Computed values

Task: estimate the mBEEF result for NiMgAs (F-43m).
Answer: formation energy -0.48 eV per atom